Formula; Case; Theory; Remark; Stable charge from the valence band maximum to the conduction band minimum of InAs [e]
In dangling bond (backed by two As and two O) with Si in place of the In near the interface of Al2O3 on In-terminated InAs(001); distance into InAs from interface 1: 1.0 Å (upper cation-terminated (001) face of InAs, Al₂O₃ overlayer); TASK; "one site in one model; shallow levels aren't counted"; 2
interstitial H near the interface of HfO2 on In-terminated InAs(001); 2.1 Å into the InAs from interface 1, the upper cation-terminated (001) face of InAs against HfO2, bonded to 1 As at charge +1, bonded to 1 In at charge -1; r2SCAN meta-GGA; "one site in one model; shallow levels aren't counted"; 1